First-principles data

- α-cristobalite SiO$_2$(101) surface with 4.9 single silanols/nm², etch step (*O)3Si(OCH3) + H2O(g) → (*O)2Si(OCH3)(OH) + *OH (H2O breaking the Si-O back bond), A$_{cell}$ = 1.63 nm²: r2SCAN+rVV10 (remark: not checked against measurements) adsorption energy ΔE$_{ads}$ of the unreacted species (more negative = more strongly bound) -0.73 eV, product energy relative to the separated reactants 0.55 eV, net energy change from non-interacting reactants to product at the preferred site among those tested -0.17 eV
- H-terminated Si(001)-(2×1) under +3.0% in-plane strain, reaction PH3(g) + H* → PH2* + H2(g) (exchange with a surface group; the two bonds swap partners) at a surface Si atom, in-plane supercell area 2.51 nm²: rev-vdW-DF2//r2SCAN+rVV10 (remark: not checked against measurements) E$_{ads}$ of the unreacted molecule (negative = bound) -0.25 eV, reaction energy from separated reactants to separated products -0.30 eV, reaction energy from separated reactants to adsorbed products, before desorption -0.34 eV, desorption energy of the volatile product 0.04 eV